Computed values

crystal; space group; theory; formation energy [eV per atom]
rhombohedral GaTiN; R-3m; r²SCAN; -0.93
orthorhombic Li4Be3O5; Imm2; r²SCAN; -2.44